First-principles data

* Mg6InSn (space group P4/mmm): DFT-LDA near-Fermi-level density of states (DOS, window half-width ≈ 0.2 eV) 0.409 states/eV per atom
* MgGa2 (space group R-3m): DFT (PBEsol) near-Fermi-level density of states (DOS, window half-width ≈ 0.2 eV) 0.467 states/eV per atom, mean Fermi speed 9.243 10⁵ m/s, second-order elastic constant C11 40.31 GPa, second-order elastic constant C12 56.80 GPa, second-order elastic constant C13 30.76 GPa, second-order elastic constant C33 87.89 GPa
* Zr2Ti2PbSb (space group I4mm): DFT (PBEsol) near-Fermi-level density of states (DOS, window half-width ≈ 0.2 eV) 0.842 states/eV per atom, G_Hill 52.78 GPa, aggregate Young's modulus Y (VRH) 138.0 GPa, second-order elastic constant C11 154.8 GPa, second-order elastic constant C12 103.2 GPa, second-order elastic constant C13 90.71 GPa
* LaMg4Ge3 (space group P4/mmm): MS1 near-Fermi-level density of states (DOS, window half-width ≈ 0.2 eV) 0.314 states/eV per atom
* TiAu5 (space group Cmmm): BLYP near-Fermi-level density of states (DOS, window half-width ≈ 0.2 eV) 0.743 states/eV per atom, spin polarization around the Fermi energy 29.05 %, largest local magnetic moment (spin contribution) 0.579 Bohr magnetons
* PdNiAuIn (space group Pmmm), -3% (001) biaxial strain: DFT (PBEsol) near-Fermi-level density of states (DOS, window half-width ≈ 0.2 eV) 0.289 states/eV per atom, strain energy 21.89 meV/atom, mean in-plane stress σ_∥ (positive = tensile) -8.152 GPa
* Au3ZnAl2 (space group P4/mmm), lattice parameters set to Ni3ZnAl2 values: DFT-LDA near-Fermi-level density of states (DOS, window half-width ≈ 0.2 eV) 0.181 states/eV per atom
* ZrRh2Li (space group P4/mmm): HSE06 hybrid DFT near-Fermi-level density of states (DOS, window half-width ≈ 0.2 eV) 0.342 states/eV per atom, mean Fermi speed 6.650 10⁵ m/s, G_Hill 62.97 GPa, aggregate Young's modulus Y (VRH) 166.2 GPa, second-order elastic constant C11 210.0 GPa, second-order elastic constant C12 106.1 GPa
* A15 V3Pb: DFT (PBEsol) near-Fermi-level density of states (DOS, window half-width ≈ 0.2 eV) 1.498 states/eV per atom
* ZrVC (space group Cmmm), on the lattice of TiVC: r2SCAN meta-GGA near-Fermi-level density of states (DOS, window half-width ≈ 0.2 eV) 0.487 states/eV per atom, direction-averaged Drude plasma frequency 4.097 eV, ρ × λ (directional average) 12.39 10⁻¹⁶ Ω m²
* Sc3CoIn2 (space group P4/mmm): r2SCAN meta-GGA near-Fermi-level density of states (DOS, window half-width ≈ 0.2 eV) 0.332 states/eV per atom, spin polarization around the Fermi energy 6.70 %, largest local magnetic moment (spin contribution) 1.568 Bohr magnetons
* Ti4ZrCu (space group P4/mmm): DFT (PBEsol) near-Fermi-level density of states (DOS, window half-width ≈ 0.2 eV) 1.046 states/eV per atom, G_Hill 44.99 GPa, aggregate Young's modulus Y (VRH) 119.8 GPa, second-order elastic constant C11 191.5 GPa, second-order elastic constant C12 64.85 GPa, second-order elastic constant C13 102.2 GPa
* Ru2NiAl3 (space group P4/mmm): DFT (PBEsol) near-Fermi-level density of states (DOS, window half-width ≈ 0.2 eV) 0.588 states/eV per atom
* BaCdSn (space group P63/mmc): r²SCAN+SOC near-Fermi-level density of states (DOS, window half-width ≈ 0.2 eV) 0.160 states/eV per atom
* MoMn2Al (space group Fm-3m), -4.5% (001) biaxial strain: PBEsol+SOC (remark: doubtful) near-Fermi-level density of states (DOS, window half-width ≈ 0.2 eV) 1.094 states/eV per atom, largest local magnetic moment (spin contribution) 1.404 Bohr magnetons, maximum absolute local orbital moment 0.023 Bohr magnetons
* ZrIr2Zn (space group Fm-3m): optB88-vdW near-Fermi-level density of states (DOS, window half-width ≈ 0.2 eV) 0.169 states/eV per atom, mean Fermi speed 4.260 10⁵ m/s